Simulation summary

At the r2SCAN+SOC level, Ta5V4Mo [Cm] shows a calculated band gap of 0.0 eV.